Fe6CoNi (P-6m2) by PBEsol+SOC → density of states within about 0.2 eV of the Fermi energy 1.329 states/eV per atom, max. atomic spin moment m_s 2.482 μB, maximum absolute m_orb over all atomic sites 0.086 μB
Bi2 Cl1 O4 Tm1 (P4/mmm, #123) by PBEsol → formation energy from the elements -1.97 eV per atom
Ba4 Hf3 O12 Ru1 (P4/mmm, #123) by PBEsol → magnetic moment per atom 0.07 Bohr magnetons per atom
B2 PdCu by PBEsol → theoretical density 10.85 g/cm3, mean NN distance 2.566 Å, lattice parameter a 2.963 Å, mean Pd-site bond distance (CN = 12) 2.698 Å; vs measured: a = 2.988 Å (CsCl type)
Br1 Cr1 Te1 (R3m, #160) by r2SCAN+rVV10 → magnetic moment per atom 1.00 Bohr magnetons per atom
La3Ir7Pd2 (R-3m) by SG4 → density of states within about 0.4 eV of the Fermi energy 0.831 states/eV per atom
As1 Y1 (Pm-3m, #221), fixed YSb cell by MS2 → density of states within about 0.2 eV of the Fermi energy 0.448 states/eV per atom
Fe2 K6 O5 (Cm, #8), +1.6% axial strain in the [001] direction by HSE06 → c lattice constant 6.807 Å, theoretical density 2.657 g/cm3